Computed values

NiSnSb<sub>2</sub> (space group No. 156); DFT (PBEsol); DOS within ~0.4 eV of E<sub>F</sub>: 0.566 states/eV per atom